Computed values

1. polar o-phase (Pca21) ZrO2 (010) film with 6 layers of metal ions and vacuum on both sides, polar axis c, with 1 × (3 O replaced by 2 N) on each face per 27 Å² cell: PBEsol on r2SCAN+rVV10 geometries (remark: not checked against measurements; the bare film is only metastable) substitution energy relative to the bare film per 3 O replaced with 2 N, with NH3 as reactant and H2O as product (negative if favourable) 4.388 eV
2. a free-standing (100) film of 6 cation layers cut from polar orthorhombic (Pca21) Hf0.5Zr0.5O2, polar axis c, Hf and Zr in alternate planes, with 1 H2O taken up on each face per 26 Å² cell: r2SCAN on r2SCAN+rVV10 geometries (remark: the same calculation in r2SCAN+rVV10 missed its lab check; the bare film is only metastable) average adsorption energy E_ads per H2O molecule, referenced to the clean slab (negative if favourable) -1.900 eV
3. polar o-phase (Pca21) HfO2 (011) film with 8 layers of metal ions and vacuum on both sides, polar axis c, with 4 H2O taken up on each face per 37 Å² cell: LDA on r2SCAN+rVV10 geometries (remark: the same calculation in r2SCAN+rVV10 missed its lab check; includes the effect of the field from its faces' net charge; the bare film is only metastable) average adsorption energy E_ads per H2O molecule, referenced to the clean slab (negative if favourable) -1.632 eV